Compound & Space group & Functional & Refractive index in the long-wavelength limit & ε_inf & Index of refraction at 589 nm & Lowest photon energy with direct absorption coefficient α_dir ≥ 1 μm⁻¹ [eV] & Calculated absorption edge offset above E_g [eV] & Lowest photon energy with direct absorption coefficient α_dir ≥ 10 μm⁻¹ [eV] \\
\hline
Cs4CaPu3O12 & Im-3m & r²SCAN shifted to the HSE06 gap & 2.34 & 5.46 & 3.50 & 2.09 & 0.22 & 2.12 \\